densified SiO2 glass, one Cl2 molecule, at the bottleneck of one simulation cell, within a ring of 10 Si and 10 O, centered 2.14 Å from the nearest atom of the unperturbed glass, shortest contact Cl···O 2.39 Å / transition-state theory on r2SCAN+rVV10 (remark: not checked against measurements; the glass is a bond-switching model; for the intact gas, which may also react with the glass; uncertain by an order of magnitude or more; a real film may be far more permeable) / common logarithm of that cell's permeation coefficient in mol/(m s Pa) for a dilute gas at 25 °C: -64.7 / common logarithm of that cell's permeation coefficient in mol/(m s Pa) for a dilute gas at 200 °C: -46.9 / common logarithm of that cell's permeation coefficient in mol/(m s Pa) for a dilute gas at 400 °C: -37.9 / common logarithm of that cell's permeation coefficient in mol/(m s Pa) for a dilute gas at 900 °C: -28.6